Computed values

1. BiScS₃ (bismuth scandium sulfide) in Pnma: HSE06 with spin-orbit coupling band gap with spin-orbit coupling in HSE06 1.89 eV, spin splitting at the valence edge in HSE06 0.000 meV, linear coefficient of the valence edge's spin splitting in HSE06 0.00 eV Å, share of Rashba's pattern in the valence edge's spins in HSE06 0.00 %, spin splitting at the conduction edge in HSE06 0.000 meV, linear coefficient of the conduction edge's spin splitting in HSE06 0.00 eV Å
2. Bi₃AsTe₆ in R3m: HSE06 with spin-orbit coupling band gap with spin-orbit coupling in HSE06 0.00 eV
3. CdAg₂SiTe₄ in I4̄: HSE06 with spin-orbit coupling band gap with spin-orbit coupling in HSE06 1.23 eV, split-off energy of the valence edge in HSE06 0.785 eV, spin splitting at the valence edge in HSE06 8 meV, linear coefficient of the valence edge's spin splitting in HSE06 0.25 eV Å, share of Rashba's pattern in the valence edge's spins in HSE06 0.00 %, share of the valence edge's spins on one axis in HSE06 51 %
4. TlTeS in P1: HSE06 with spin-orbit coupling band gap with spin-orbit coupling in HSE06 1.25 eV, spin splitting at the valence edge in HSE06 64 meV, linear coefficient of the valence edge's spin splitting in HSE06 0.50 eV Å, share of Rashba's pattern in the valence edge's spins in HSE06 43 %, share of the valence edge's spins on one axis in HSE06 99 %, overall share of the valence edge's spins on one axis in HSE06 99 %